Calculated properties

compound	symmetry	theory	G [GPa]	Young's modulus [GPa]	Poisson's ratio	D_calc [g/cc]	bulk modulus B [GPa]	universal elastic anisotropy (A_U)
tetragonal Ca2AuZn4Ga3	P-4m2, tetragonal	r²SCAN	25.9	69.1	0.33	6.53	67.7	0.31
cubic Bi2MnSe4	Fd-3m, cubic	r²SCAN+rVV10	15.7	43.0	0.37	6.52	55.6	0.31